First-principles data

GaHg₂CuS₄ (I4̄) by r²SCAN+rVV10 => compression modulus 74 GPa
KCs₂Sb₂Cl₉ (P3̄m1) by r²SCAN+rVV10 => compression modulus 16 GPa
Hf₇CdSrO₁₆ (R3) by DFT-r2SCAN => compression modulus 197 GPa
Be₄RuMn (F4̄3m) by DFT-r2SCAN => compression modulus 174 GPa
V₂SrO₆ (C2/m) by DFT-r2SCAN => compression modulus 26 GPa
Bi₂Zr₃Te (Cmcm) by r²SCAN+rVV10 => compression modulus 96 GPa
Mn₅Sr₅O₁₃ (P4/m) by r²SCAN+rVV10 => compression modulus 141 GPa
In₇ScN₈ (Cm) by DFT-r2SCAN => compression modulus 141 GPa
Zr₂SiAsSe₂ (P4̄m2) by DFT-r2SCAN => compression modulus 43 GPa
BiSc₂Te (R3̄m) by DFT-r2SCAN => compression modulus 64 GPa
Au₂Nb₃ (I4/mmm) by r²SCAN+rVV10 => compression modulus 194 GPa
Cd8Zn3AuTe12 (P1) by r²SCAN+rVV10 => compression modulus 46 GPa
Ga₃IrY₂ (Pmc2₁) by r²SCAN+rVV10 => compression modulus 106 GPa
MoLa₂N₃ (Immm) by DFT-r2SCAN => compression modulus 154 GPa
AlGa₂Co (Cmcm) by DFT-r2SCAN => compression modulus 119 GPa
Mo₃Y₂Si₄ (P2₁/c) by DFT-r2SCAN => compression modulus 164 GPa
Ba₃Li₄Si₈ (C2/m) by r²SCAN+rVV10 => compression modulus 45 GPa
Al₇Pt₄Sc₃ (C2/m) by DFT-r2SCAN => compression modulus 131 GPa
SnZnCu₂TeSe₃ (Cm) by DFT-r2SCAN => compression modulus 60 GPa
GdNa₂KI₆ (R3) by r²SCAN+rVV10 => compression modulus 16 GPa
Sn₁₆PtCa₇O₃₂ (P1) by DFT-r2SCAN => compression modulus 77 GPa
Mo₇OsS₁₆ (Amm2) by r²SCAN+rVV10 => compression modulus 56 GPa
Ru₂Y₃La₂ (C2/c) by DFT-r2SCAN => compression modulus 54 GPa
Ni₅Fe₂ (C2/c) by DFT-r2SCAN => compression modulus 199 GPa
spinel In₂CdO₄ by r²SCAN+rVV10 => compression modulus 152 GPa
Cu₂GeSeS₂ (Cc) by r²SCAN+rVV10 => compression modulus 81 GPa
Ta₅Ge₃B (P6₃/mcm) by DFT-r2SCAN => compression modulus 218 GPa
FeMn₃ (Immm) by DFT-r2SCAN => compression modulus 91 GPa
Rh₂Ru₃FeTi₂B₂ (P2/m) by DFT-r2SCAN => compression modulus 252 GPa
WCrCa₂O₆ (P1̄) by r²SCAN+U => compression modulus 185 GPa
GaY₃O (Cmcm) by r²SCAN+rVV10 => compression modulus 88 GPa
PdTl₂Br₄ (P4/mmm) by r²SCAN+rVV10 => compression modulus 18 GPa